Calculated properties

compound	symmetry	case	functional	remark	TDE for any surviving defect [eV]	minimum recoil energy to create a vacancy–interstitial pair of either the recoiling atom or another atom [eV]
tungsten disulfide (WS<sub>2</sub>)	-	primary knock-on sulfur atom, 2H polytype (3 W neighbours), 150-atom box at 0 K on the r2SCAN+rVV10 lattice, knock-on velocity parallel to [-1 0.04 0.96 0.42], 4° from head-on at a bonded neighbour, clearing the W atom 2.4 Å ahead by 0.2 Å	r2SCAN molecular dynamics	not checked against measurements	16.4	16.4
InGaZnO4	-	recoiling O atom, layered, Ga/Zn-ordered structure, axes b < a < c, bonded to 1 Ga and 3 In, 182-atom cell at 0 K, kicked about 3° off [-100], 28° from pointing at a bonded neighbour, on a line that passes 1.1 Å from the In atom 2.0 Å ahead	r2SCAN molecular dynamics	this method missed its lab check in oxides; may be off, as a trajectory didn't conserve energy well; may depend on the k-points and the cell's size	21.6	21.6
aluminum nitride (AlN)	P6<sub>3</sub>mc	primary knock-on aluminum atom, WZ, 4 bonds to N, 192-atom cell, 0 K, knock-on ≈3° off [10-10], 59° from head-on with a bonded atom, impact parameter b = 0.5 Å to N 3.6 Å ahead	r2SCAN molecular dynamics	not checked against measurements; a lower window of damage may have been missed	93.0	93.0